Simulation summary

We ran r²SCAN on BaMn2As2 [I4/mmm] and found that its bulk modulus K is 50 GPa.

When Al₇Li [No. 123] is calculated with r²SCAN, the bulk modulus K is 79 GPa.

When ordered Hf₀.₂₅Ti₀.₇₅O₂ [No. 115] is calculated with r2SCAN+U, the bulk modulus K is 193 GPa.

We ran r²SCAN on GaPt₃Li₂ [No. 164] and found that its bulk modulus K is 154 GPa.

We ran r2SCAN+rVV10 on AlInCuNaTe₄ [No. 82] and found that its bulk modulus K is 40 GPa.

We ran r²SCAN on LiPd2Ga [P4/mmm] and found that its bulk modulus K is 129 GPa.

When ordered CdGe₀.₅Si₀.₅P₂ [No. 82] is calculated with r²SCAN, the bulk modulus K is 78 GPa.

When IrMn₃ [No. 194] is calculated with r²SCAN, the bulk modulus K is 136 GPa.

We ran GGA-PBEsol on Be₂Ni [No. 227] and found that its bulk modulus K is 172 GPa.

When Ti₂Mg₄O₅N [No. 164] is calculated with r²SCAN, the bulk modulus K is 192 GPa.

We ran r²SCAN on Fe₂Mn₅H₁₃ [No. 2] and found that its bulk modulus K is 71 GPa.

When VMg₂O₄ [No. 141] is calculated with r2SCAN+U, the bulk modulus K is 169 GPa.

We ran r²SCAN on NaCaAt3 [R3c] and found that its bulk modulus K is 16 GPa.

We ran r²SCAN on Al₄GeC₄ [No. 186] and found that its bulk modulus K is 157 GPa.

When CsOF₈P [No. 2] is calculated with r2SCAN+rVV10, the bulk modulus K is 15 GPa.

We ran r2SCAN+rVV10 on CoSiSe [No. 14] and found that its bulk modulus K is 139 GPa.

When AlLiSiS₄ [No. 20] is calculated with r2SCAN+rVV10, the bulk modulus K is 35 GPa.

We ran r²SCAN on CuMn₂Re₇ [No. 187] and found that its bulk modulus K is 255 GPa.

We ran r²SCAN on TcNb₅Hf₂ [No. 25] and found that its bulk modulus K is 164 GPa.

When MoHf₂C₃ [No. 194] is calculated with r²SCAN, the bulk modulus K is 283 GPa.

We ran r2SCAN+rVV10 on Cd4SbP3 [P21] and found that its bulk modulus K is 64 GPa.

We ran r2SCAN+rVV10 on GaBa₂CsTe₄ [No. 62] and found that its bulk modulus K is 25 GPa.

When InCuSeS [No. 25] is calculated with r²SCAN, the bulk modulus K is 67 GPa.

When BeIn6As4Se4 [F-43m] is calculated with r2SCAN+rVV10, the bulk modulus K is 51 GPa.